{"formula": "reaction Ir(hfac)(CO)2* → Ir(CO)2* + hfac* on Ir(211) precovered with 7.7 O per nm²", "case": "1.82 nm² cell, hfac: hexafluoroacetylacetonate", "xc": "rev-vdW-DF2", "Ir–O distance in the transition state, breaking bond [Å]": 2.59, "transition-state imaginary-mode wavenumber with immobile slab atoms, sign dropped [1/cm]": 61, "q_Bader(ads) at the TS [e]": 0.00, "zero-point energy correction to the forward activation energy [eV]": -0.06}